When the (110) beta-iron disilicide surface is calculated with the study of adsorption in HSE06 (starting from r2SCAN's structures), the HSE06-calculated hydrogen adsorption energy ΔE_H is -0.77 eV. We ran DFT-r2SCAN on the (211) surface of MgCuZn (space group Imma) (remark: on (211), N next to Mg, H to Cu, Mg and Zn) and found that its r2SCAN NH$_{3}$* dissociation barrier is 1.29 eV, its energy barrier for dissociating gaseous NH$_{3}$ on the surface (r²SCAN) is 0.32 eV and its E$_{TS}$(NH$_{3}$ dissociation, r²SCAN) is 0.319 eV. We ran DFT-r2SCAN on Sc2ZnGa5 (space group P4/mmm) and found that its bulk elastic modulus is 88 GPa. When tetragonal AlSi$_{3}$W$_{2}$ (space group P4mm) is calculated with r2SCAN+rVV10, the volume per atom is 14 Å³ per atom. When monoclinic Ba$_{7}$CdGa$_{32}$O$_{56}$ (space group C2) is calculated with DFT-r2SCAN, the mass per unit volume is 4.92 g cm⁻³, the energy above the lowest-energy combination of other phases is 32 meV/atom and the cohesive energy per atom is 5.00 eV per atom. When interstitial He in CaGdO2 (space group R-3m) is calculated with DFT-r2SCAN, the binding energy of a single interstitial He atom is -1.75 eV, the ΔV$_{rel}$(He_i) is 7.3 Å3 and the total magnetic moment of the cell with one extra He atom relative to the pristine cell is 0.08 μB. When the (10$\bar{1}$0) hexagonal HfPd$_{6}$Ta surface (space group P6$_{3}$/mmc) is calculated with DFT-r2SCAN, the surface energy γ is 1.9 J/m^2. When monoclinic O$_{4}$TiV (space group Pc) is calculated with r2SCAN+U+rVV10, the volume per atom is 10 Å³ per atom. When NdSBr (space group P21/c) is calculated with DFT-HSE06 (remark: 4f levels left out), the theoretical smallest direct gap is 3.56 eV and the theoretical electronic band gap E$_{g}$ with SOC included is 3.49 eV. We ran DFT-r2SCAN on L10 CdPt and found that its E$_{f}$ is -0.4 eV per atom. We ran DFT-r2SCAN on the (0001) surface of LaScPt2Ge2 (space group P-3m1) and found that its surface energy γ is 1.4 J/m^2. We ran the study of a defect in DD-RSH-CAM (with r2SCAN+rVV10's lattice and size correction) on Sn on Hg's site in Ag2HgSnTe3S (space group Cm) and found that its E$_{C}$ − E$_{D}$ (DD-RSH-CAM) is 0.45 eV and its deepest defect level from the nearest band edge (DD-RSH-CAM) is 0.25 eV.